* BaTa2O6 (space group Pbam): DFT (r2SCAN) formation energy -3.3 eV/atom
* Zn$_{4}$BeSe$_{5}$ (space group I$\bar{4}$): PET-OMat-S+D3(BJ) (machine-learned potential) volume 21 Å³/atom